DFT results

ZnSnBi2(102) surface (space group I-42d, tetragonal) was studied in r2SCAN+rVV10, where its surface energy σ equals 0.6 J/m^2.
Within r2SCAN+rVV10, Ag2CuSbS4(102) surface (space group I-42m, tetragonal) is found to have a surface energy σ of 0.5 J/m^2.
Zr3Zn3C(100) surface (space group Fd-3m, cubic) was studied in DFT-r2SCAN, where its surface energy σ equals 2.1 J/m^2.
Within r2SCAN+rVV10, Sb2TeSe2(0001) surface (space group R-3m, rhombohedral) is found to have a surface energy σ of 0.2 J/m^2.
Within DFT-r2SCAN, L12 Pd3Pb(111) surface is found to have a surface energy σ of 1.1 J/m^2.
Within DFT-r2SCAN, BaRh5P2(121) surface (space group Immm, orthorhombic) is found to have a surface energy σ of 1.4 J/m^2.
K2Cu5Te5(010) surface (space group Cmcm, orthorhombic) was studied in DFT-r2SCAN, where its surface energy σ equals 0.3 J/m^2.
The (112) surface of LiGd4Pd2Sb (space group I4/mcm) was studied in DFT-r2SCAN, where its surface energy σ equals 0.9 J/m^2.
Mg3MnTe4(001) surface (space group I-42m, tetragonal) was studied in r2SCAN+rVV10, where its surface energy σ equals 0.6 J/m^2.
The (010) surface of Ca4LaO(BO3)3 (space group Cm) was studied in DFT-r2SCAN, where its surface energy σ equals 2.1 J/m^2.
Within DFT-r2SCAN, CuHg2InS4(210) surface (space group Pmn2_1, orthorhombic) is found to have a surface energy σ of 0.3 J/m^2.
Within DFT-r2SCAN, Lu7Bi8ZrO32(110) surface (space group I222, orthorhombic) is found to have a surface energy σ of 1.1 J/m^2.